DFT results

SrTa₄O₁₁ (space group P6₃22, hexagonal), Mn incorporated on the Ta sublattice (MnTa) (site 2 of 2), site fraction 1/8
functional: DFT-HSE06
energy of substitution: 8.03 eV

Ba₂OsInO₆ (space group Fm-3m, cubic)
functional: HSEsol
remark: not the ground state
calculated max. energy gap near E_F: 2.151 eV
calculated energy gap between occupied and unoccupied states: 2.151 eV
maximum spin magnetic moment on a single atom: 1.661 μB